DFT results

At the PBEsol level, wz-AlN:Zn,Ti with 16.7% Zn and 16.7% Ti as percentages of all cation sites (single-domain (0001) epitaxial film, +3% biaxial strain, alloy modeled by one Al₃₂Zn₈Ti₈N₄₈ SQS) (remark: the same calculation in r2SCAN+rVV10 missed its lab check) shows an out-of-plane d33,f of a substrate-clamped film of 15.27 pm/V.